Simulation summary

Task: estimate the r2SCAN meta-GGA result for Ta5Si3B in P6_3/mcm.
Answer: formation energy -0.68 eV/atom